{"formula": "LuCuAs2", "sg": "#129", "xc": "r2SCAN", "net magnetization [μ_B/atom]": 0.00}
{"formula": "thiospinel CuRh2S4", "xc": "r2SCAN", "net magnetization [μ_B/atom]": 0.00}
{"formula": "ordered K0.5Li0.5SbO3", "sg": "#146", "xc": "HSE06+D3", "formation energy [eV/atom]": -1.64}
{"formula": "Y2Rh3Ge", "sg": "R-3m", "xc": "r2SCAN", "net magnetization [μ_B/atom]": 0.00}
{"formula": "MgCdTe2 on +0%-strained InAs (cation first)", "xc": "PBE", "remark": "positive if it keeps its carrier in the second material", "valence band edge offset [eV]": 0.552, "conduction band discontinuity [eV]": 1.01}
{"formula": "CuNbMoS4", "sg": "#6", "case": "face: (0 0 1)", "xc": "a learned potential, on slabs that it relaxed and DFT didn't", "Wulff-averaged surface energy from slabs optimized by a machine learning interatomic potential without DFT relaxation [J m-2]": 1.08, "Wulff area fraction of the main facet family from slabs relaxed with a machine-learning potential but not with DFT [%]": 34, "equilibrium crystal shape (ECS) flatness (slabs relaxed by ML potential, not DFT)": 1.94, "equilibrium crystal shape (ECS) elongation from MLFF-relaxed slabs without DFT relaxation": 1, "ECS sphericity from MLFF-relaxed slabs without DFT relaxation": 0.87, "relative area of the {001} form in the equilibrium morphology (slabs optimised with a machine-learning force field, not by DFT) [%]": 34}
{"formula": "Ca(NH2)2", "sg": "#12", "xc": "HSE06", "theoretical Eg (direct) [eV]": 4.11}
{"formula": "ThAu3", "sg": "#59", "xc": "r2SCAN", "formation energy [eV/atom]": -0.69}
{"formula": "Th2Ir2In", "sg": "#127", "xc": "r2SCAN", "net magnetization [μ_B/atom]": 0.00}
{"formula": "CaZnSi5As", "sg": "P-3m1", "xc": "r2SCAN", "net magnetization [μ_B/atom]": 0.00}
{"formula": "BaGa2SiTe6", "sg": "#15", "case": "(110) surface plane", "xc": "r²SCAN+rVV10", "IP [eV]": 5.49}
{"formula": "Pt2Ga", "sg": "#225", "case": "(111) surface plane", "xc": "PBE", "surface energy per unit area [J m-2]": 1.33}